Simulation summary

compound; symmetry; system; method; work function [eV]
ScAg8; #139; (110) surface, 12.2-Å-thick slab; GGA-PBEsol; 4.3
K2PdS2; -; (100)-oriented film, thickness ≈ 9 Å, Na substituted for the outermost K; GGA-PBEsol; 3.4
Ga2SnBi2; #139; (101) surface, 11.2-Å-thick slab; HSE; 4.2
YCuSi; #194; (11-20) surface, 6.1-Å-thick slab; r²SCAN+D3(BJ)-ATM; 4.1